Task: estimate the r²SCAN result for the amorphous SiO2/HfO2 interface modified by an oxide layer of 75 at.% Mg and 25 at.% Sr on a cation basis (remark: a learned potential made the glass).
Answer: change in thickness on adding the layer 1.72 Å and energy difference ΔE per cation relative to the parent oxide crystal -0.273 eV

Task: estimate the r²SCAN result for the amorphous SiO2/HfO2 interface modified by an oxide layer of 50 at.% Po and 50 at.% Ta on a cation basis (remark: a learned potential made the glass).
Answer: change in thickness on adding the layer 3.22 Å and energy difference ΔE per cation relative to the parent oxide crystal 0.084 eV

Q: What does r²SCAN give for amorphous SiO2/HfO2 with an oxide layer of 75% Ti and 25% Ta (remark: a learned potential made the glass)?
A: The change in thickness on adding the layer is 2.68 Å and the energy difference ΔE per cation relative to the parent oxide crystal is 0.156 eV.

Task: estimate the r²SCAN result for amorphous SiO2/HfO2 with an oxide layer of 75% Ga and 25% Ba (remark: a learned potential made the glass).
Answer: change in thickness on adding the layer 2.32 Å and energy difference ΔE per cation relative to the parent oxide crystal -0.302 eV

Task: estimate the r²SCAN result for amorphous SiO2/HfO2 with an oxide layer of 75% Ra and 25% Po (remark: a learned potential made the glass).
Answer: change in thickness on adding the layer 3.54 Å and energy difference ΔE per cation relative to the parent oxide crystal -1.12 eV

Q: What does r²SCAN give for the amorphous SiO2/HfO2 interface modified by an oxide layer of 50 at.% Ge and 50 at.% Mo on a cation basis (remark: a learned potential made the glass)?
A: The change in thickness on adding the layer is 3.64 Å and the energy difference ΔE per cation relative to the parent oxide crystal is 0.161 eV.

Q: What does r²SCAN give for the amorphous SiO2/HfO2 interface modified by an oxide layer of 75 at.% Rb and 25 at.% Sn on a cation basis (remark: a learned potential made the glass)?
A: The change in thickness on adding the layer is 2.79 Å and the energy difference ΔE per cation relative to the parent oxide crystal is -1.36 eV.

Q: What does r²SCAN give for an amorphous SiO2/HfO2 gate stack with WO_x dipole layer (remark: a learned potential made the glass)?
A: The change in thickness on adding the layer is 4.42 Å and the energy difference ΔE per cation relative to the parent oxide crystal is 0.203 eV.

Task: estimate the r²SCAN result for the amorphous SiO2/HfO2 interface modified by an oxide layer of 75 at.% Nd and 25 at.% Nb on a cation basis (remark: a learned potential made the glass).
Answer: change in thickness on adding the layer 2.83 Å and energy difference ΔE per cation relative to the parent oxide crystal -0.428 eV

Q: What does r²SCAN give for amorphous SiO2/HfO2 with an oxide layer of Y (remark: a learned potential made the glass)?
A: The change in thickness on adding the layer is 2.57 Å and the energy difference ΔE per cation relative to the parent oxide crystal is -0.048 eV.

Q: What does r²SCAN give for amorphous SiO2/HfO2 with an oxide layer of Tl (remark: a learned potential made the glass)?
A: The change in thickness on adding the layer is 2.68 Å and the energy difference ΔE per cation relative to the parent oxide crystal is -0.694 eV.

Q: What does r²SCAN give for the amorphous SiO2/HfO2 interface modified by an oxide layer of 50 at.% Ga and 50 at.% Sn on a cation basis (remark: a learned potential made the glass)?
A: The change in thickness on adding the layer is 2.43 Å and the energy difference ΔE per cation relative to the parent oxide crystal is 0.567 eV.